formula & system & theory & highest harmonic wavenumber [cm-1] \\
\hline
aqueous [Ba(H2PO4)(H2O)8]⁺ & capped square antiprismatic, singlet, ligand bound by 1 phosphoryl O, protonated at phosphoryl O ×2; ligand, in any protonation state: phosphate & B3LYP-D4/C-PCM with no outer waters & 3853 \\
monocation [Ce(C$_{7}$H$_{3}$NO$_{4}$)(H$_{2}$O)$_{6}$]⁺ in water solution & capped square antiprismatic, doublet, ligand bound by 2 carboxyl O and 1 ring N; ligand, in any protonation state: dipicolinate & B3LYP-D4/C-PCM with no outer waters & 3842 \\
[Ba(C$_{2}$H$_{4}$O$_{7}$P$_{2}$)(H$_{2}$O)$_{4}$]²⁻(aq) & distorted capped trigonal prismatic, singlet, ligand bound by 3 phosphoryl O, protonated at alcohol O; ligand, in any protonation state: 1-hydroxyethane-1,1-diphosphonate & B3LYP-D4/C-PCM with no outer waters & 3846 \\
[NbO(C$_{2}$H$_{3}$O$_{2}$)(C$_{2}$H$_{4}$O$_{2}$)(OH)$_{2}$(H$_{2}$O)](aq) & distorted octahedral, singlet, ligand bound by 2 carboxyl O, protonated at carboxyl O; ligand, in any protonation state: acetate & B3LYP-D4/C-PCM with no outer waters & 3797 \\
[Zr(C$_{4}$H$_{4}$O$_{5}$)(OH)$_{2}$(H$_{2}$O)$_{2}$](aq) & distorted pentagonal bipyramidal, singlet, ligand bound by 1 alcohol OH and 2 carboxyl O, protonated at coordinated alcohol O; ligand, in any protonation state: L-malate & B3LYP-D4/C-PCM with no outer waters & 3827 \\
aqueous [Fe(C5H7O2)(OH)(H2O)2] & distorted trigonal bipyramidal, quintet, ligand bound by 2 carbonyl O; ligand, in any protonation state: acetylacetonate & B3LYP-D4/C-PCM with no outer waters & 3837 \\
aqueous [Au(C3H3N2)2]⁻ & linear, singlet, ligand bound by 2 ring N; ligand, in any protonation state: imidazole & B3LYP-D4/C-PCM with no outer waters & 3256 \\
aqueous [VOF(OH)2(H2O)]⁻ & distorted trigonal bipyramidal, doublet & B3LYP-D4/C-PCM with no outer waters & 3816 \\